## m-HfO2(001) on a-SiO2, Hf atom (bonded to 6 O at 2.05 to 2.32 Å and 1 Si at 2.82 Å; 1.9 Å from the defect's centre; 1.0 Å into the monoclinic HfO2 from the interface) at an O vacancy (charge 0; 0.6 Å into the amorphous SiO2 from the interface) in a stack
HSE06 ΔSCF results
remark: atoms' shifts narrowly missed their lab check; one small model of the interface; the frozen core made Hf's shifts 21% too large in test molecules
change in the same atom's Hf 4f binding energy on introducing the defect: -0.09 eV